Computed values

At the r²SCAN level, CsOsF8 (space group P4/nmm) shows a nearest-neighbour Os–F distance of 1.90 Å and a nearest-neighbour Cs–F distance of 3.16 Å.
At the r²SCAN level, Pd3Pt (space group I4/mmm) shows a Pd–Pd nearest-neighbor distance of 2.77 Å and a nearest-neighbour Pd–Pt distance of 2.77 Å.